Calculated properties

Q: What does PBE0-D3(BJ) give for gaseous Ir(CO)3(NO)?
A: The molecular dipole moment is 0.46 D, the ε_HOMO is -7.31 eV, the calculated frontier orbital energy gap is 5.16 eV, the zero-point vibrational correction is 85.8 kJ mol⁻¹, the S° at T = 298 K is 408 J/(mol K) and the harmonic vibrational frequency of the most intense IR band is 2122 1/cm.

Q: What does PBE0-D3(BJ) give for gaseous Si(NSi2H6)(OMe)3 (NSi2H6: disilylamido)?
A: The molecular dipole moment is 1.73 D, the ε_HOMO is -7.58 eV, the calculated frontier orbital energy gap is 7.35 eV, the zero-point vibrational correction is 490.2 kJ mol⁻¹, the S° at T = 298 K is 547 J/(mol K) and the harmonic vibrational frequency of the most intense IR band is 940 1/cm.

Q: What does ωB97X-D3(BJ) give for gaseous Sc(HCOO)Cl2?
A: The μ is 3.29 D.

Q: What does PBE0-D3(BJ) give for gaseous [BCl2(OtBu)]2?
A: The molecular dipole moment is 0.00 D, the ε_HOMO is -8.25 eV, the calculated frontier orbital energy gap is 8.01 eV, the zero-point vibrational correction is 708.3 kJ mol⁻¹, the S° at T = 298 K is 578 J/(mol K) and the harmonic vibrational frequency of the most intense IR band is 961 1/cm.

Q: What does PBE0-D3(BJ) give for gaseous ZrCl(NMe2)3?
A: The molecular dipole moment is 3.29 D, the ε_HOMO is -6.41 eV, the calculated frontier orbital energy gap is 6.03 eV, the zero-point vibrational correction is 643.8 kJ mol⁻¹, the S° at T = 298 K is 556 J/(mol K) and the harmonic vibrational frequency of the most intense IR band is 2976 1/cm.

Task: estimate the ωB97M-V without VV10//ωB97X-D3(BJ) result for gaseous CoCl2(tmeda) (name: dichloro(tetramethylethylenediamine)cobalt).
Answer: dipole moment μ 8.50 D

Q: What does ωB97M-V without VV10//ωB97X-D3(BJ) give for gaseous SiMe3(NCO) (name: (isocyanato)trimethylsilane)?
A: The dipole moment μ is 3.19 D.

Task: estimate the ωB97X-D3(BJ) result for gaseous Si(OCH3)2(CH2CH2CH3)(CH2SiH2CH2SiH2OCH3).
Answer: μ 1.42 D

Task: estimate the PBE0-D3(BJ) result for gaseous Zr(vinyl)4.
Answer: molecular dipole moment 0.01 D, ε_HOMO -7.09 eV, calculated frontier orbital energy gap 5.92 eV, zero-point vibrational correction 425.7 kJ mol⁻¹, S° at T = 298 K 493 J/(mol K) and harmonic vibrational frequency of the most intense IR band 546 1/cm

Task: estimate the PBE0-D3(BJ) result for gaseous ScCl2(NEtMe).
Answer: molecular dipole moment 3.48 D, ε_HOMO -6.96 eV, calculated frontier orbital energy gap 4.75 eV, zero-point vibrational correction 295.1 kJ mol⁻¹, S° at T = 298 K 438 J/(mol K) and harmonic vibrational frequency of the most intense IR band 464 1/cm

Task: estimate the ωB97M-V without VV10//ωB97X-D3(BJ) result for gaseous SiClBr2I (name: dibromochloroiodosilane).
Answer: dipole moment μ 0.37 D

Task: estimate the scalar-relativistic r2SCAN result for a pair of neutral Y and Xe atoms in vacuum (μ < 0 if Xe is δ−, lowest-energy electronic solution found).
Answer: dipole moment at R = 0.35 Å -2.59 D, dipole moment at R = 0.4 Å -0.60 D, dipole moment at R = 0.45 Å -1.91 D, dipole moment at R = 0.5 Å -2.70 D, dipole moment at R = 0.6 Å -2.90 D and dipole moment at R = 0.7 Å 0.84 D